rhombohedral NiCoFe6 (R-3m, rhombohedral) by r2SCAN meta-GGA -> lattice constant a 4.020 Å, lattice constant c 19.72 Å